Compound, Symmetry, Case, Functional, Remark, Result
monolayer CuSbP₂Se₆ with a CuInP₂S₆-type structure, -, "P↑, relaxed from a polar initial configuration", LDA, not checked against measurements; another form is lower than the polar one, absolute VBM position (referenced to the vacuum above) -5.359 eV; conduction-band minimum (CBM) measured from the upper-surface vacuum level -4.324 eV
cubic GaP, -, "Ga-site Zr, net spin moment: 0 μB for charge +1, 1 μB for charge 0", HSE, such values missed their lab check, structural relaxation energy of the q = +1 state from the atomic positions of the q = 0 state 0.10 eV; mean number of phonons emitted (Huang–Rhys factor) on relaxing in charge state +1 from the charge 0 geometry 4.0; effective harmonic phonon energy of the q = +1 potential energy curve in the +1/0 configuration coordinate diagram 23 meV; structural relaxation energy of the q = 0 state from the atomic positions of the q = +1 state 0.10 eV; mean number of phonons emitted (Huang–Rhys factor) on relaxing in charge state 0 from the charge +1 geometry 3.9; effective harmonic phonon energy of the q = 0 potential energy curve in the +1/0 configuration coordinate diagram 23 meV
cubic AlP, F-43m, "Al-site Cu at the 30° P-core Shockley partial, Burgers vector 1/6⟨112⟩, line along ⟨110⟩, glide plane (111), core structure: glide set, with its core atoms paired along the line, one defect per 15.5 Å of line", r²SCAN, -, "shortest bond length of Cu at the dislocation core in the -1 charge state 2.32 Å; Löwdin atomic charge of Cu at the dislocation core (defect charge state -1) 0.83 e; Hirshfeld moment on the Cu atom at the dislocation core (q = -1) 0.30 Bohr magnetons; distance r from the core center, most stable site, charge state -1 1.8 Å; excess Voronoi volume, in the undecorated dislocation core, of the lowest-energy site for defect charge -1 8.7 %"
S impurity at the coincidence interface of (111)-oriented Cu and (110)-oriented W, -, "area per solute 1.11 nm², surface cell ratio 10:8, relative rotation 5.3°, residual W strain -0.3% / -2.3%", RPBE, "the same calculation in r2SCAN missed its lab check; an idealized interface, with no sites tried inside the W; the conductor would break within itself first", "change in Griffith work of interfacial separation per solute atom (Rice-Wang, negative if embrittling), solute on the copper fracture surface -1.38 eV"
monoclinic Ga₂O₃, -, "Ga-site Ti complexed with O-site N, charge 0, O position with CN 3 and d(O–Ga) = 1.84–1.94 Å, plus Ga position with CN 6 and d(Ga–O) = 1.94–2.07 Å", r²SCAN, -, Bader charge of one Ga atom 3.2 Å from the defect center 2.00 e; q_Bader(Ga) averaged over 2 atoms 3.3 Å from the defect center 1.91 e; q_Bader(O) averaged over 2 atoms 3.6 Å from the defect center -1.30 e; q_Bader(O) averaged over 2 atoms 3.7 Å from the defect center -1.31 e
gaseous PdOCl, -, name: chlorooxopalladium, binary-encounter-Bethe (BEB) theory on G0W0 levels//ωB97X-D3(BJ), not checked against measurements, maximum total electron-impact ionization cross section 10.3 Å²; peak position of the electron-impact ionization cross section 81 eV
short-circuited RuO₂(100)/Pca2_1-Hf₀.₅Zr₀.₅O₂(001)/RuO₂(100) heterostructure with each electrode terminated by its O plane, -, "8 cation planes thick, ordered alloy, rutile RuO2 strained to fit the film, abrupt single-domain model, polarization counted from cubic fluorite, with 1/2 O added for each outermost cation at its top interface, polarized away from the top interface, planes counted from the interface that the polarization points away from", r2SCAN+rVV10, not checked against measurements; the film became distorted at an interface, "layer-projected DOS at the Fermi energy, cation layer 7 0.0026 per eV per cation; layer-projected DOS at the Fermi energy, cation layer 8 0.053 per eV per cation"
interstitial N atom close to the interface between SiO₂ and Si(001) (model no. 2), -, "Δz = 1.3 Å into Si from interface 1, 3 Si bonded in the +1 state, 3 Si in the -1 state", r²SCAN, one site in one model; includes a wider rearrangement of the stack; the defect moves or rebonds away from this site; the same calculation in HSE06 missed its lab check, U_eff (q = 0) 0.01 eV
amorphous SiO₂ surface with 1.4 free OH/nm², -, "etch step (*O)2SiF2 + HF(g) → (*O)SiF3 + *OH (HF breaking the Si-O back bond, with a neighbouring group of the surface as the proton's relay; once the site has reacted with 1 HF), site: Si, initial bonds: F 1.58 Å, F 1.58 Å, O 1.59 Å, O 1.60 Å, bond broken: 1.60 Å, cell area: 1.45 nm²", RPBE//r2SCAN+rVV10, "not checked against measurements; one patch of a glass that a learned potential made; one site of one small amorphous model; other bonds change too; the surface is metastable, as it has a lower form", ΔE (separated reactants → product) 0.21 eV
pristine Ir(111), -, "surface Ir atom (bonded to 9 Ir, and to Ru of the adsorbate; level with the adsorbate-free surface's top heavy atom; one of 4 alike) beside the adsorbed product of the step Ru(EtCp)2 → Ru(EtCp)* + EtCp*, at a coverage of 0.98/nm²", r2SCAN+rVV10, the product may have lower forms, Ir-Ir bond length (min) 2.70 Å; maximum Ir–Ir bond length 2.73 Å; bond length between surface Ir and adsorbate Ru 3.17 Å
amorphous ternary oxide containing gallium and zinc in a mole ratio of 1 to 5, -, "O atom (neighbours Zn at 1.95 Å (which has 4 O), Zn at 1.95 Å (4 O), Zn at 1.98 Å (4 O), Zn at 2.06 Å (5 O)), quenched structure 2, no defects, broadening of 1 eV, energy axis shifted so the ZnO peak matches experiment", LAK with a full core hole on r2SCAN geometries, such values missed their lab check; a learned potential made the glass, "E_onset (O K-edge, σ = 0.25 Mb) 531.93 eV; normalized first moment of the O K-edge XAS spectrum over 528–548 eV 538.51 eV; 1st peak energy in O K-XANES (of 4 peaks) 534.6 eV; E_peak (O K-edge XAS, 2nd of 4 peaks) 537.2 eV; O K-edge XANES peak position (peak 3 of 4) 542.0 eV; E_peak (O K-edge XAS, peak 4 of 4) 547.0 eV"
rock-salt MgO, -, "Mg-site Os, charge +2, spin 1, about D4h symmetry, nucleus: Os with 6 O at 1.98 to 2.05 Å, part of the defect and with the most spin", HSE, "transition-metal guests' couplings missed their lab check; the orbital term is left out, and may be large; the isotropic part lacks core polarization; in a test radical the isotropic part was over 25% off the all-electron value", b(¹⁸⁹Os) (with A∥ = a + 2b) 44.0 MHz